Simulation summary

Formula & Method & Volume per atom [Å^3/atom] \\
\hline
delafossite CoPdO2 & r2SCAN meta-GGA & 10 \\